Calculated properties

r2SCAN+rVV10 predicts that orthorhombic dichlorodioxomolybdenum(VI) (Cmc2₁, No. 36) has a shear modulus of 15 GPa and a Young's modulus of 35 GPa. r2SCAN+rVV10 predicts that MgHg3Se4 (P-4m2) has a shear modulus of 13.5 GPa and a Young's modulus of 37.4 GPa.